In3Al2P5 (space group C2/m) by r²SCAN+rVV10 => density of electronic states g(E) within roughly 0.4 eV on either side of the Fermi level 0.388 states/eV per atom